Simulation summary

Calculations on Eu5Ta4O15 in P-3m1, No. 164 with r2SCAN yield a mean Bader charge (Eu) of 1.67 e, a mean Bader charge (Ta) of 2.93 e and a mean Bader charge (O) of -1.34 e.
Calculations on Cs3Ac(AsO4)2 in P-3m1, No. 164 with r2SCAN yield a mean Bader charge (Cs) of 0.88 e, a mean Bader charge (Ac) of 2.39 e, a mean Bader charge (As) of 2.79 e and a mean Bader charge (O) of -1.32 e.